Simulation summary

The reaction O-GaEt2* + NH2 → O-GaEt(CH2CH2)* + NH3 (hydrogen abstraction by a radical; following O-H* + GaEt3 → O-GaEt2* + C2H6; the grafted Ga is bonded to one O and one OH of the surface) on α-cristobalite SiO$_2$(101) with a single-silanol density of 4.9 nm⁻² (1.63 nm² supercell) was studied in r2SCAN+rVV10, where its E$_{HOMO}$ (slab, vs. vacuum, after reaction, any gas product removed) equals -4.20 eV, its vacuum-aligned lowest empty level of the slab after reaction and purge of any gaseous product equals -1.80 eV and its change in outward dipole moment per cell from the pre-reaction to the post-reaction surface (any gaseous product removed) equals -0.02 e Å.
The reaction Ga-N-H* + Ti(NMe2)4 → Ga-N-Ti(NMe2)3* + HNMe2 (next cycle's ligand exchange; following N-H* + GaMe3 → N-GaMe2* + CH4 and then N-GaMe2* + NH3 → N-GaMe(NH2)* + CH4 and then N-GaMe(NH2)* + NH3 → N-Ga(NH2)2* + CH4; the grafted Ga is bonded to one N and one NH2 of the surface) on β-Si$_3$N$_4$(0001) with respective NH$_2$ and NH surface densities of 6.0 and 6.0 nm⁻² (1.50 nm² supercell) was studied in r2SCAN+rVV10, where its slab HOMO energy vs. vacuum before reaction equals -4.48 eV, its lowest unoccupied eigenvalue of the slab prior to the step (E$_{vac}$ = 0) equals -0.74 eV and its transition-state shift in the cell's outward dipole with respect to the surface before the reaction step equals -0.57 e Å.